{"compound": "WMoSe4", "system": "two-dimensional (2D) nanosheet", "method": "PBE", "mean distance to the nearest neighbour [Å]": 2.543, "height between the outermost atoms [Å]": 3.349, "lattice constant a [Å]": 3.319, "lattice constant b [Å]": 5.749, "mean distance from the Se site to its 3 nearest neighbours [Å]": 2.544}